Computed values

With rVV10, we obtain for TiSHBr (R3m) an enthalpy of formation of -1.07 eV atom⁻¹.

With SevenNet-0 (machine-learned potential), we obtain for Hf4Sb2AsP (P-3m1) an enthalpy of formation of -0.89 eV atom⁻¹.

Calculations on NiAg6 (I4/mmm) with AM05 (remark: doubtful: it includes the strain energy of another functional's geometry) yield an enthalpy of formation of 0.08 eV atom⁻¹.

With OFR2, we obtain for HfZrSn2As2 (P4mm) an enthalpy of formation of -0.56 eV atom⁻¹.

With PBEsol, we obtain for TiWCSi (R3m) an enthalpy of formation of -0.41 eV atom⁻¹.

Calculations on Pb2SeTe (P-3m1) with PBEsol yield an enthalpy of formation of -0.30 eV atom⁻¹.

Calculations on CoAu3Sn4 (P-3m1) with LDA yield an enthalpy of formation of -0.20 eV atom⁻¹.

With LDA, we obtain for C8H10N2O6 (P1) (remark: doubtful: it includes the strain energy of another functional's geometry) an enthalpy of formation of -0.64 eV atom⁻¹.

With r2SCAN+D3(BJ), we obtain for BaLi4P2 (Cmmm) an enthalpy of formation of -0.79 eV atom⁻¹.

Calculations on La2NiZrO6 (R-3) with r2SCAN+rVV10 (remark: not the ground state; doubtful: it includes the strain energy of another functional's geometry) yield an enthalpy of formation of -3.27 eV atom⁻¹.

With PET-MAD-S 1.6 (machine-learned potential), we obtain for TaRuP (Pnma) an enthalpy of formation of -0.84 eV atom⁻¹.

Calculations on FeCoB2 (P1) with r2SCAN (remark: doubtful: it includes the strain energy of another functional's geometry) yield an enthalpy of formation of -0.22 eV atom⁻¹.

With PBEsol, we obtain for Ca8Te3SeF8 (C2/m) an enthalpy of formation of -3.02 eV atom⁻¹.

With optB86b-vdW, we obtain for ZrNiSi2 (Pmn2_1) (remark: doubtful: it includes the strain energy of another functional's geometry) an enthalpy of formation of -0.64 eV atom⁻¹.

With LAK, we obtain for Ba2HfSnS6 (Pmn2_1) (remark: doubtful: it includes the strain energy of another functional's geometry) an enthalpy of formation of -1.71 eV atom⁻¹.

Calculations on Ag2Zn3In3 (R32) with r2SCAN yield an enthalpy of formation of 0.06 eV atom⁻¹.

Calculations on Nb3WPt8 (Immm) with LAK (remark: doubtful: it includes the strain energy of another functional's geometry) yield an enthalpy of formation of -0.60 eV atom⁻¹.

With PBEsol, we obtain for RuRhAl4 (Cmmm) an enthalpy of formation of -0.69 eV atom⁻¹.

Calculations on Hf5TaGeC3 (P3m1) with MACE-MPA-0 (machine-learned potential) yield an enthalpy of formation of -0.55 eV atom⁻¹.

Calculations on TaWCo3 (Cc) with PBEsol yield an enthalpy of formation of -0.10 eV atom⁻¹.

With r2SCAN+SOC, we obtain for CsCl-type AgLa (Pm-3m) (remark: doubtful: it includes the strain energy of another functional's geometry) an enthalpy of formation of -0.28 eV atom⁻¹.

Calculations on Rb3TaSe4 (I-43m) with HSE06 yield an enthalpy of formation of -1.24 eV atom⁻¹.

Calculations on MgGe2ZnO4 (Pmm2) with r2SCAN+D3(BJ) yield an enthalpy of formation of -1.47 eV atom⁻¹.

With r2SCAN, we obtain for Ca2Pd3AgGa4 (P-4m2) an enthalpy of formation of -0.64 eV atom⁻¹.